Within r²SCAN-D4/SMD//B3LYP-D4 with no outer waters, the aqueous conversion of [Mn(H3SiO4)2(H2O)4] (octahedral, sextet, ligand bound by 2 O, protonated at O ×6) to [Mn(H3SiO4)2(H2O)2] (tetrahedral, sextet, ligand bound by 2 O, protonated at O ×6) (balanced by liquid water; ligand, in any protonation state: silicate) (remark: not checked against measurements) is found to have a ΔG° at 25 °C of 15.0 kJ/mol. the aqueous conversion of [Sr(H3SiO4)(OH)(H2O)5] (square antiprismatic, singlet, ligand bound by 1 O and 1 OH, protonated at O ×2 and coordinated O) to [Sr(H3SiO4)(OH)(H2O)5] (capped trigonal prismatic, singlet, ligand bound by 1 O, protonated at O ×3) (ligand, in any protonation state: silicate) was studied in ωB97M-V/SMD//B3LYP-D4 with 12 explicit outer waters and a learned potential's vibrations (remark: not checked against measurements; unsure by about 10 kJ/mol), where its ΔG° at 25 °C equals 30.0 kJ/mol. the aqueous conversion of [Hg(SO4)2(H2O)4]²⁻ (octahedral, singlet, ligand bound by 2 sulfuryl O) to [Hg(SO4)2(H2O)2]²⁻ (seesaw, singlet, ligand bound by 2 sulfuryl O) (balanced by liquid water; ligand, in any protonation state: sulfate) was studied in PBE0-D3(BJ)/SMD//B3LYP-D4 with no outer waters (remark: not checked against measurements), where its ΔG° at 25 °C equals -14.3 kJ/mol. the aqueous conversion of [Ba(C2H3O2)(H2O)8]⁺ (tricapped trigonal prismatic, singlet, ligand bound by 1 carboxyl O) to [Ba(C2H3O2)(H2O)6]⁺ (dodecahedral, singlet, ligand bound by 2 carboxyl O) (balanced by liquid water; ligand, in any protonation state: acetate) was studied in LC-ωPBE-D3(BJ)/SMD//B3LYP-D4 with no outer waters (remark: not checked against measurements), where its ΔG° at 25 °C equals -20.8 kJ/mol. the aqueous conversion of [V(C2H5NO2)(OH)(H2O)4]²⁺ (octahedral, triplet, ligand bound by 1 carboxyl O, protonated at amine N) to [V(C2H5NO2)(OH)(H2O)3]²⁺ (octahedral, triplet, ligand bound by 2 carboxyl O, protonated at amine N) (balanced by liquid water; ligand, in any protonation state: glycinate) was studied in PBE0-D3(BJ)/SMD//B3LYP-D4 with no outer waters (remark: not checked against measurements), where its ΔG° at 25 °C equals 15.5 kJ/mol. Within r²SCAN-D4/SMD//B3LYP-D4 with no outer waters, the aqueous conversion of [Ce(C5H7O2)(H2O)6]³⁺ (square antiprismatic, singlet, ligand bound by 2 carbonyl O) to [Ce(C5H7O2)(H2O)7]³⁺ (capped square antiprismatic, singlet, ligand bound by 2 carbonyl O) (balanced by liquid water; ligand, in any protonation state: acetylacetonate) (remark: not checked against measurements) is found to have a ΔG° at 25 °C of -2.1 kJ/mol. Within PBE0-D3(BJ)/SMD//B3LYP-D4 with no outer waters, the aqueous conversion of [Zr(C2H3O2)(OH)(H2O)5]²⁺ (dodecahedral, singlet, ligand bound by 2 carboxyl O) to [Zr(C2H3O2)(OH)(H2O)4]²⁺ (pentagonal bipyramidal, singlet, ligand bound by 2 carboxyl O) (balanced by liquid water; ligand, in any protonation state: acetate) (remark: not checked against measurements) is found to have a ΔG° at 25 °C of -6.3 kJ/mol. Within ωB97M-V/SMD//B3LYP-D4 with no outer waters, the aqueous conversion of [Mn(C2H5NO2)(OH)(H2O)4]²⁺ (octahedral, quintet, ligand bound by 1 carboxyl O, protonated at amine N) to [Mn(C2H5NO2)(OH)(H2O)3]²⁺ (octahedral, quintet, ligand bound by 2 carboxyl O, protonated at amine N) (balanced by liquid water; ligand, in any protonation state: glycinate) (remark: not checked against measurements) is found to have a ΔG° at 25 °C of 19.6 kJ/mol. Within ωB97M-V/SMD//B3LYP-D4 with 12 explicit outer waters and a learned potential's vibrations, the aqueous conversion of [Pb(SO4)2(H2O)4]²⁻ (octahedral, singlet, ligand bound by 2 sulfuryl O) to [Pb(SO4)2(H2O)2]²⁻ (pyramidal, with the ion at the apex, singlet, ligand bound by 2 sulfuryl O) (balanced by liquid water; ligand, in any protonation state: sulfate) (remark: not checked against measurements; unsure by about 10 kJ/mol) is found to have a ΔG° at 25 °C of 12.0 kJ/mol. Within PBE0-D3(BJ)/SMD//B3LYP-D4 with no outer waters, the aqueous conversion of [Pb(C3H4N2)2(H2O)4]²⁺ (distorted pentagonal pyramidal, singlet, ligand bound by 2 ring N, protonated at ring N ×2) to [Pb(C3H4N2)2(H2O)3]²⁺ (square pyramidal, singlet, ligand bound by 2 ring N, protonated at ring N ×2) (balanced by liquid water; ligand, in any protonation state: pyrazole) (remark: not checked against measurements) is found to have a ΔG° at 25 °C of -15.7 kJ/mol. the aqueous conversion of [Hf(C6H4O2)2(OH)(H2O)2]⁻ (pentagonal bipyramidal, singlet, ligand bound by 4 phenolic O) to [Hf(C6H4O2)(C6H5O2)(OH)2(H2O)]⁻ (octahedral, singlet, ligand bound by 3 phenolic O, protonated at phenolic O) (balanced by liquid water; ligand, in any protonation state: catecholate) was studied in r²SCAN-D4/SMD//B3LYP-D4 with no outer waters (remark: not checked against measurements), where its ΔG° at 25 °C equals 10.8 kJ/mol. the aqueous conversion of [Zr(C4H4O6)(OH)(H2O)4]⁺ (distorted pentagonal bipyramidal, singlet, ligand bound by 1 alcohol O and 1 carboxyl O, protonated at alcohol O and carboxyl O) to [Zr(C4H4O6)(OH)(H2O)3]⁺ (capped trigonal prismatic, singlet, ligand bound by 1 alcohol OH and 2 carboxyl O, protonated at alcohol O and coordinated alcohol O) (balanced by liquid water; ligand, in any protonation state: L-tartrate) was studied in PBE0-D3(BJ)/SMD//B3LYP-D4 with no outer waters (remark: not checked against measurements), where its ΔG° at 25 °C equals 8.7 kJ/mol. the aqueous conversion of [Sn(C6H4O7)(H2O)]²⁻ (distorted seesaw, singlet, ligand bound by 1 alcohol O and 2 carboxyl O) to [Sn(C6H5O7)(OH)]²⁻ (seesaw, singlet, ligand bound by 1 alcohol OH and 2 carboxyl O, protonated at coordinated alcohol O) (balanced by liquid water; ligand, in any protonation state: citrate) was studied in PBE0-D3(BJ)/SMD//B3LYP-D4 with no outer waters (remark: not checked against measurements), where its ΔG° at 25 °C equals 20.7 kJ/mol. Within PBE0-D3(BJ)/SMD//B3LYP-D4 with no outer waters, the aqueous conversion of [WO2(C2H3O2)(OH)(H2O)2] (distorted octahedral, singlet, ligand bound by 1 carboxyl O) to [WO2(C2H3O2)(OH)(H2O)] (octahedral, singlet, ligand bound by 2 carboxyl O) (balanced by liquid water; ligand, in any protonation state: acetate) (remark: not checked against measurements) is found to have a ΔG° at 25 °C of -2.3 kJ/mol. Within ωB97M-V/SMD//B3LYP-D4 with 12 explicit outer waters and a learned potential's vibrations, the aqueous conversion of [Sc(SO4)2(H2O)4]⁻ (pentagonal bipyramidal, singlet, ligand bound by 3 sulfuryl O) to [Sc(SO4)2(H2O)3]⁻ (pentagonal bipyramidal, singlet, ligand bound by 4 sulfuryl O) (balanced by liquid water; ligand, in any protonation state: sulfate) (remark: not checked against measurements; unsure by about 10 kJ/mol) is found to have a ΔG° at 25 °C of 9.0 kJ/mol. the aqueous conversion of [Cd(C2H5O7P2)(H2O)4]⁻ (octahedral, singlet, ligand bound by 2 phosphoryl O, protonated at alcohol O and phosphoryl O) to [Cd(C2H5O7P2)(H2O)5]⁻ (capped trigonal prismatic, singlet, ligand bound by 2 phosphoryl O, protonated at alcohol O and phosphoryl O) (balanced by liquid water; ligand, in any protonation state: 1-hydroxyethane-1,1-diphosphonate) was studied in ωB97M-V/SMD//B3LYP-D4 with no outer waters (remark: not checked against measurements), where its ΔG° at 25 °C equals 12.4 kJ/mol. Within ωB97M-V/SMD//B3LYP-D4 with no outer waters, the aqueous conversion of [Ti(C6H6O7)(OH)(H2O)2]⁺ (distorted octahedral, singlet, ligand bound by 1 alcohol O and 2 carboxyl O, protonated at carboxyl O ×2) to [Ti(C6H7O7)(OH)2(H2O)2]⁺ (octahedral, singlet, ligand bound by 1 alcohol OH and 1 carboxyl O, protonated at carboxyl O ×2 and coordinated alcohol O) (balanced by liquid water; ligand, in any protonation state: citrate) (remark: not checked against measurements) is found to have a ΔG° at 25 °C of 17.7 kJ/mol. the aqueous conversion of [CuI2(H2O)3] (square pyramidal, doublet) to [CuI2(H2O)2] (square planar, doublet) (H₂O(l) used to balance the equation) was studied in LC-ωPBE-D3(BJ)/SMD//B3LYP-D4 with no outer waters (remark: not checked against measurements), where its ΔG° at 25 °C equals -1.9 kJ/mol. Within ωB97M-V/SMD//B3LYP-D4 with 12 explicit outer waters and a learned potential's vibrations, the aqueous conversion of [Zn(C3H4N2)2(OH)(H2O)2]⁺ (trigonal bipyramidal, singlet, ligand bound by 2 ring N, protonated at ring N ×2) to [Zn(C3H3N2)(C3H4N2)(H2O)3]⁺ (trigonal bipyramidal, singlet, ligand bound by 2 ring N, protonated at ring N) (balanced by liquid water; ligand, in any protonation state: pyrazole) (remark: not checked against measurements; unsure by about 10 kJ/mol) is found to have a ΔG° at 25 °C of 16.0 kJ/mol. Within ωB97M-V/SMD//B3LYP-D4 with no outer waters, the aqueous conversion of [La(C2HO4)(H2O)7]²⁺ (capped square antiprismatic, singlet, ligand bound by 2 carboxyl O, protonated at carboxyl O) to [La(C2HO4)(H2O)6]²⁺ (dodecahedral, singlet, ligand bound by 2 carboxyl O, protonated at carboxyl O) (balanced by liquid water; ligand, in any protonation state: oxalate) (remark: not checked against measurements) is found to have a ΔG° at 25 °C of -0.8 kJ/mol. Within PBE0-D3(BJ)/SMD//B3LYP-D4 with no outer waters, the aqueous conversion of [Y(C2H5O7P2)(H2O)6] (square antiprismatic, singlet, ligand bound by 2 phosphoryl O, protonated at alcohol O and phosphoryl O) to [Y(C2H5O7P2)(H2O)5] (dodecahedral, singlet, ligand bound by 3 phosphoryl O, protonated at alcohol O and phosphoryl O) (balanced by liquid water; ligand, in any protonation state: 1-hydroxyethane-1,1-diphosphonate) (remark: not checked against measurements) is found to have a ΔG° at 25 °C of -2.9 kJ/mol. Within r²SCAN-D4/SMD//B3LYP-D4 with no outer waters, the aqueous conversion of [Sc(HSO4)(H2O)6]²⁺ (capped octahedral, singlet, ligand bound by 1 sulfuryl O, protonated at sulfuryl O) to [Sc(HSO4)(H2O)7]²⁺ (dodecahedral, singlet, ligand bound by 1 sulfuryl O, protonated at sulfuryl O) (balanced by liquid water; ligand, in any protonation state: sulfate) (remark: not checked against measurements) is found to have a ΔG° at 25 °C of 2.8 kJ/mol. Within PBE0-D3(BJ)/SMD//B3LYP-D4 with no outer waters, the aqueous conversion of [NiBr2(H2O)4] (octahedral, triplet) to [NiBr2(H2O)3] (square pyramidal, triplet) (H₂O(l) used to balance the equation) (remark: not checked against measurements) is found to have a ΔG° at 25 °C of 13.7 kJ/mol. the aqueous conversion of [VO(C6H5O2)2(H2O)2]⁺ (distorted octahedral, singlet, ligand bound by 2 phenolic O and 1 phenolic OH, protonated at coordinated phenolic O and phenolic O) to [VO(C6H5O2)2(H2O)3]⁺ (octahedral, singlet, ligand bound by 2 phenolic O, protonated at phenolic O ×2) (balanced by liquid water; ligand, in any protonation state: catecholate) was studied in r²SCAN-D4/SMD//B3LYP-D4 with no outer waters (remark: not checked against measurements), where its ΔG° at 25 °C equals 28.5 kJ/mol. the aqueous conversion of [TaO(HPO4)(OH)3(H2O)]²⁻ (distorted octahedral, singlet, ligand bound by 1 phosphoryl O, protonated at phosphoryl O) to [TaO(HPO4)(OH)3]²⁻ (octahedral, singlet, ligand bound by 2 phosphoryl O, protonated at phosphoryl O) (balanced by liquid water; ligand, in any protonation state: phosphate) was studied in PBE0-D3(BJ)/SMD//B3LYP-D4 with no outer waters (remark: not checked against measurements), where its ΔG° at 25 °C equals 10.0 kJ/mol. the aqueous conversion of [Ca(C2O4)(OH)(H2O)6]⁻ (distorted dodecahedral, singlet, ligand bound by 1 carboxyl O) to [Ca(C2O4)(OH)(H2O)4]⁻ (capped trigonal prismatic, singlet, ligand bound by 2 carboxyl O) (balanced by liquid water; ligand, in any protonation state: oxalate) was studied in r²SCAN-D4/SMD//B3LYP-D4 with no outer waters (remark: not checked against measurements), where its ΔG° at 25 °C equals -14.1 kJ/mol. Within LC-ωPBE-D3(BJ)/SMD//B3LYP-D4 with no outer waters, the aqueous conversion of [Co(C4H5NO4)(H2O)3] (octahedral, quartet, ligand bound by 1 amine N and 2 carboxyl O) to [Co(C4H5NO4)(H2O)2] (square pyramidal, quartet, ligand bound by 1 amine N and 2 carboxyl O) (balanced by liquid water; ligand, in any protonation state: L-aspartate) (remark: not checked against measurements) is found to have a ΔG° at 25 °C of 13.3 kJ/mol. the aqueous conversion of [Ce(C4H5O6)(H2O)6]²⁺ (square antiprismatic, doublet, ligand bound by 1 alcohol OH and 1 carboxyl O, protonated at alcohol O, carboxyl O and coordinated alcohol O) to [Ce(C4H5O6)(H2O)6]²⁺ (capped square antiprismatic, doublet, ligand bound by 2 alcohol OH and 1 carboxyl O, protonated at carboxyl O and coordinated alcohol O ×2) (ligand, in any protonation state: L-tartrate) was studied in r²SCAN-D4/SMD//B3LYP-D4 with no outer waters (remark: not checked against measurements; Ce's f orbital was held fixed, which can move it by several kJ/mol), where its ΔG° at 25 °C equals 3.7 kJ/mol. the aqueous conversion of [Co(C6H8N3O2)(H2O)3]⁺ (octahedral, quartet, ligand bound by 1 amine N, 1 carboxyl O and 1 ring N, protonated at ring N) to [Co(C6H8N3O2)(H2O)4]⁺ (octahedral, quartet, ligand bound by 1 amine N and 1 ring N, protonated at ring N) (balanced by liquid water; ligand, in any protonation state: L-histidinate) was studied in PBE0-D3(BJ)/SMD//B3LYP-D4 with no outer waters (remark: not checked against measurements), where its ΔG° at 25 °C equals 20.5 kJ/mol. Within r²SCAN-D4/SMD//B3LYP-D4 with no outer waters, the aqueous conversion of [La(C2H3O2)(OH)(H2O)7]⁺ (capped square antiprismatic, singlet, ligand bound by 1 carboxyl O) to [La(C2H3O2)(OH)(H2O)4]⁺ (pentagonal bipyramidal, singlet, ligand bound by 2 carboxyl O) (balanced by liquid water; ligand, in any protonation state: acetate) (remark: not checked against measurements) is found to have a ΔG° at 25 °C of -2.1 kJ/mol. Within ωB97M-V/SMD//B3LYP-D4 with 12 explicit outer waters and a learned potential's vibrations, the aqueous conversion of [Co(C3H4N2)(OH)(H2O)4]²⁺ (octahedral, singlet, ligand bound by 1 ring N, protonated at ring N) to [Co(C3H3N2)(H2O)5]²⁺ (octahedral, quintet, ligand bound by 1 ring N) (balanced by liquid water; ligand, in any protonation state: imidazole) (remark: not checked against measurements; unsure by about 10 kJ/mol) is found to have a ΔG° at 25 °C of 16.0 kJ/mol. Within ωB97M-V/SMD//B3LYP-D4 with 12 explicit outer waters and a learned potential's vibrations, the aqueous conversion of [Cr(C2HO4)(H2O)4]²⁺ (octahedral, quartet, ligand bound by 2 carboxyl O, protonated at carboxyl O) to [Cr(C2HO4)(H2O)5]²⁺ (octahedral, quartet, ligand bound by 1 carboxyl O, protonated at carboxyl O) (balanced by liquid water; ligand, in any protonation state: oxalate) (remark: not checked against measurements; unsure by about 10 kJ/mol) is found to have a ΔG° at 25 °C of 15.0 kJ/mol.